* Fe2Sb3 (space group R-3c), -1.5% biaxial strain in the (0001) plane: PBEsol magnetization M 0.18 μ_B/atom
* ScMnGe (space group No. 189): optPBE-vdW magnetization M 0.71 μ_B/atom
* RhCo2Cu2Al (space group No. 44): HSEsol magnetization M 0.78 μ_B/atom
* EuSrTi2O6 (space group No. 121), at 6 gigapascals: r²SCAN magnetization M 0.69 μ_B/atom
* VSn2SSe5 (space group No. 156): LDA magnetization M 0.12 μ_B/atom
* V3Fe4 (space group No. 139), -2% (001) biaxial strain: r²SCAN (remark: doubtful) magnetization M 0.87 μ_B/atom
* V2Sn2S7Se (space group No. 156), at 1 gigapascals: r2SCAN+rVV10 magnetization M 0.17 μ_B/atom
* ZnCrO2 (space group Cmmm): LDA+U magnetization M 0.00 μ_B/atom
* Ir3Fe3Pd (space group No. 63), at 6 gigapascals: r²SCAN magnetization M 0.00 μ_B/atom
* CaCoCu4O6 (space group Pmm2): PBEsol magnetization M 0.21 μ_B/atom
* Fe3Pt2Pd (space group No. 123), 120-degree spiral spin configuration: LDA magnetization M 0.00 μ_B/atom
* MnCo2Pd9 (space group No. 123): r²SCAN magnetization M 0.97 μ_B/atom
* BaAuNiF6 (space group No. 5): r²SCAN (remark: doubtful: the cells may be in different spin or electronic states, so their differences needn't come from the stated change) magnetization M 0.11 μ_B/atom
* KSmO2 (space group No. 166), +2.25% [11-20] uniaxial strain, lateral dimensions fixed: PBEsol magnetization M 1.25 μ_B/atom
* VSb3S8 (space group R-3m): vdW-DF magnetization M 0.13 μ_B/atom
* WCo4Al3 (space group I4/mmm): PBEsol magnetization M 0.36 μ_B/atom